Relaxed structures from a DFT study of HfCp(NMe2)3 adsorbed on bare α-MoO3(010)

They can include metastable forms and reference structures, such as a clean host or a free molecule. Learned potentials proposed many of the starting structures, and made any amorphous part.

A slab (C11H23HfMo18N3O54), relaxed in r2SCAN+rVV10 with the first 27 atoms held:
110
Lattice="11.0355 0 0 0 11.7096 0 0 0 30" pbc="T T F"
O 2.753 3.767 5
O 6.432 3.767 5
O 10.111 3.767 5
O 2.753 7.671 5
O 6.432 7.671 5
O 10.111 7.671 5
O 2.753 11.574 5
O 6.432 11.574 5
O 10.111 11.574 5
Mo 2.754 3.602 6.657
Mo 6.432 3.602 6.657
Mo 10.111 3.602 6.657
Mo 2.754 7.505 6.657
Mo 6.432 7.505 6.657
Mo 10.111 7.505 6.657
Mo 2.754 11.409 6.657
Mo 6.432 11.409 6.657
Mo 10.111 11.409 6.657
O 2.754 1.868 6.876
O 6.432 1.868 6.876
O 10.111 1.868 6.876
O 2.754 5.771 6.876
O 6.432 5.771 6.876
O 10.111 5.771 6.876
O 2.754 9.674 6.876
O 6.432 9.674 6.876
O 10.111 9.674 6.876
O 0.915 3.899 7.195
O 4.593 3.897 7.196
O 8.272 3.895 7.193
O 0.914 7.801 7.196
O 4.594 7.8 7.198
O 8.271 7.798 7.198
O 0.916 11.704 7.196
O 4.592 11.699 7.199
O 8.271 11.702 7.195
O 2.752 0.007 9.036
O 6.432 0.002 9.028
O 10.111 0.006 9.018
O 2.752 3.906 9.027
O 6.436 3.909 9.025
O 10.113 3.91 9.023
O 2.753 7.811 9.006
O 6.428 7.811 9.028
O 10.116 7.816 9.025
O 0.913 2.027 9.34
O 4.591 2.017 9.344
O 8.275 5.921 9.349
O 8.273 2.015 9.368
O 0.916 5.925 9.356
O 4.587 5.916 9.351
O 0.918 9.834 9.354
O 4.583 9.82 9.386
O 8.274 9.818 9.356
Mo 0.918 8.087 9.549
Mo 0.911 0.284 9.56
Mo 4.596 0.272 9.573
Mo 8.272 0.264 9.571
Mo 0.915 4.179 9.565
Mo 4.597 4.167 9.563
Mo 8.274 4.171 9.572
Mo 4.59 8.067 9.564
Mo 8.268 8.068 9.565
O 0.891 0.141 11.227
O 4.613 0.138 11.241
O 8.28 0.099 11.234
O 0.909 4.019 11.232
O 4.612 4.008 11.228
O 8.281 4.034 11.237
O 0.931 7.923 11.216
O 4.567 7.885 11.23
O 8.26 7.912 11.232
H 2.899 9.968 12.105
H 10.384 6.39 12.392
H 2.45 6.484 12.807
H 10.068 8.87 12.825
H 1.365 9.965 12.978
H 2.564 4.748 13.134
H 4.028 5.753 13.108
C 2.443 10.056 13.103
H 4.924 9.077 13.242
C 2.974 5.728 13.406
C 10.538 6.274 13.474
H 2.678 11.069 13.459
H 0.174 5.43 13.629
H 9.559 6.032 13.91
C 10.187 8.61 13.886
N 0.046 7.485 14.048
N 2.959 9.041 13.986
C 4.382 9.163 14.193
H 9.184 8.39 14.278
H 10.566 9.498 14.402
H 4.64 10.144 14.623
N 2.823 5.984 14.838
H 4.747 8.38 14.861
Hf 1.796 7.712 15.071
H 3.044 3.967 15.385
H 4.538 4.904 15.398
C 3.462 4.956 15.618
H 0.547 10.134 16.632
H 3.337 5.138 16.685
C 1.051 9.22 16.912
H 3.19 9.844 16.973
H 10.415 7.759 17.1
C 2.448 9.07 17.099
C 0.436 7.972 17.166
C 1.455 7.043 17.484
C 2.697 7.726 17.45
H 3.667 7.293 17.641
H 1.308 5.999 17.712

A slab (C11H23HfMo18N3O54), relaxed in r2SCAN+rVV10 with the first 27 atoms held:
110
Lattice="11.0355 0 0 0 11.7096 0 0 0 30" pbc="T T F"
O 2.753 3.767 5
O 6.432 3.767 5
O 10.111 3.767 5
O 2.753 7.671 5
O 6.432 7.671 5
O 10.111 7.671 5
O 2.753 11.574 5
O 6.432 11.574 5
O 10.111 11.574 5
Mo 2.754 3.602 6.657
Mo 6.432 3.602 6.657
Mo 10.111 3.602 6.657
Mo 2.754 7.505 6.657
Mo 6.432 7.505 6.657
Mo 10.111 7.505 6.657
Mo 2.754 11.409 6.657
Mo 6.432 11.409 6.657
Mo 10.111 11.409 6.657
O 2.754 1.868 6.876
O 6.432 1.868 6.876
O 10.111 1.868 6.876
O 2.754 5.771 6.876
O 6.432 5.771 6.876
O 10.111 5.771 6.876
O 2.754 9.674 6.876
O 6.432 9.674 6.876
O 10.111 9.674 6.876
O 0.914 3.896 7.196
O 4.594 3.898 7.199
O 8.271 3.892 7.199
O 0.915 7.798 7.195
O 4.593 7.8 7.196
O 8.272 7.798 7.194
O 0.915 11.705 7.193
O 4.594 11.704 7.198
O 8.27 11.705 7.197
O 2.753 0.005 9.017
O 6.432 0.008 9.027
O 10.114 0.007 9.008
O 2.755 3.909 9.013
O 6.43 3.908 9.036
O 10.113 3.908 9.033
O 2.757 7.811 9.027
O 6.428 7.811 9.024
O 10.114 7.81 9.033
O 4.589 2.023 9.343
O 8.27 5.921 9.347
O 0.917 9.826 9.343
O 8.271 9.82 9.336
O 0.92 2.016 9.354
O 8.269 2.013 9.388
O 0.917 5.924 9.366
O 4.591 5.923 9.364
O 4.591 9.828 9.358
Mo 0.912 0.268 9.555
Mo 4.592 0.277 9.552
Mo 8.277 0.258 9.564
Mo 0.918 4.176 9.567
Mo 4.59 4.177 9.56
Mo 8.275 4.174 9.575
Mo 0.917 8.08 9.572
Mo 4.594 8.082 9.57
Mo 8.271 8.073 9.567
O 0.898 0.106 11.223
O 4.589 0.125 11.22
O 8.31 0.067 11.225
O 0.942 4.009 11.231
O 4.569 4.005 11.23
O 8.282 4.045 11.242
O 0.928 7.944 11.238
O 4.598 7.929 11.237
O 8.26 7.932 11.231
H 6.449 2.294 12.009
H 3.234 10.074 12.492
H 6.376 0.725 12.824
H 1.739 1.607 12.825
C 6.588 1.78 12.972
H 5.574 10.27 13.15
H 7.65 1.89 13.232
H 3.079 3.872 13.327
H 5.958 4.321 13.257
H 1.979 10.898 13.421
C 2.925 10.369 13.502
C 1.983 1.996 13.802
N 5.74 2.36 13.986
C 2.688 3.192 14.069
H 2.764 9.442 14.071
N 3.934 11.193 14.129
C 6.066 3.752 14.191
C 5.218 10.506 14.161
H 7.111 3.865 14.514
H 5.149 9.564 14.723
H 5.988 11.116 14.655
Hf 4.165 1.338 14.881
H 5.422 4.209 14.944
C 1.654 1.395 15.041
H 1.124 0.464 15.174
C 2.802 3.325 15.474
H 3.284 4.136 16.001
C 2.157 2.217 16.077
N 4.951 0.941 16.76
H 4.301 10.667 16.906
H 5.668 2.903 16.966
H 2.073 2.03 17.137
C 4.771 11.438 17.518
C 5.539 1.991 17.554
H 6.532 1.701 17.927
H 5.733 11.049 17.884
H 4.922 2.233 18.433
H 4.14 11.606 18.405
